Formula  Symmetry  System  Functional  Remark  Result
CuAu-ordered Ga2SbAs  P-4m2  point defect v_{As}  r2SCAN+rVV10 with HSE06 band edges  -  number of unpaired electrons in the +1 charge state 0.00; number of unpaired electrons in the -1 charge state 0.00; number of unpaired electrons in the -2 charge state 1; number of unpaired electrons in the -3 charge state 0.00
orthorhombic BPS4 (boron thiophosphate)  I222  point defect F_{S}  r2SCAN+rVV10 with HSE06 band edges  -  number of unpaired electrons in the +1 charge state 0.00; number of unpaired electrons in the 0 charge state 1; number of unpaired electrons in the -1 charge state 0.00
rhombohedral Ba2Mg(BO3)2  R-3m  point defect La_{Ba}  r2SCAN with HSE06 band edges  -  number of unpaired electrons in the +1 charge state 0.00; number of unpaired electrons in the 0 charge state 1; number of unpaired electrons in the -1 charge state 0.00
cubic MgHg3Se4  P-43m  point defect Se_{i}  r2SCAN+rVV10 with HSE06 band edges  further charges may be stable  number of unpaired electrons in the +4 charge state 0.00; number of unpaired electrons in the +2 charge state 0.00; number of unpaired electrons in the +1 charge state 1; number of unpaired electrons in the 0 charge state 0.00
monoclinic ZrSnF6  P2/c  point defect Al_{Zr}  r2SCAN+rVV10 with HSE06 band edges  further charges may be stable  number of unpaired electrons in the +3 charge state 0.00; number of unpaired electrons in the +1 charge state 0.00; number of unpaired electrons in the 0 charge state 1; number of unpaired electrons in the -1 charge state 0.00
Rb4ThMo4O16  C2/c  Rb vacancy, site 8f at 0.23 0.25 0.65  r2SCAN with HSE06 band edges  -  number of unpaired electrons in the +1 charge state 0.00; number of unpaired electrons in the 0 charge state 1; number of unpaired electrons in the -1 charge state 0.00
orthorhombic CsLiHgS2  Cmme  point defect Li_{Hg}  r2SCAN+rVV10 with HSE06 band edges  -  number of unpaired electrons in the +1 charge state 0.00; number of unpaired electrons in the 0 charge state 1; number of unpaired electrons in the -1 charge state 0.00
Zn4SeS3  P-43m  interstitial Se  r2SCAN with HSE06 band edges  -  number of unpaired electrons in the +2 charge state 0.00; number of unpaired electrons in the +1 charge state 1; number of unpaired electrons in the 0 charge state 0.00